[transition-state theory on rev-vdW-DF2//r2SCAN+rVV10 (no better than guessing on published processes)] bare Mo(110) vs. a-SiO2 (4.1 OH/nm²), initial uptake of bis(tert-butylimido)bis(dimethylamido)molybdenum after the inhibitor ethanol (100 Pa; a full layer wherever it stays), precursor pressure of 10 Pa (remark: this method missed its lab check on sticking probabilities; first steps on ideal surfaces, not a film's selectivity; one patch of a glass that a learned potential made; the limits are for a further step that takes 1 s or no time; the slab has a lower form; this approach missed its lab check on selectivity; uptake on Mo(110) is rough; uptake on SiO2 may be too high): lower limit of log_10[R_uptake(Mo(110))/R_uptake(SiO2)] at 150 °C = -42.2, lower limit of log_10[R_uptake(Mo(110))/R_uptake(SiO2)] at 250 °C = -36.3, lower limit of log_10[R_uptake(Mo(110))/R_uptake(SiO2)] at 350 °C = -32.3, upper limit of log10 of the uptake rate on Mo(110) over that on SiO2 at 150 °C = -25.7, upper limit of log10 of the uptake rate on Mo(110) over that on SiO2 at 250 °C = -22.8, upper limit of log10 of the uptake rate on Mo(110) over that on SiO2 at 350 °C = -20.7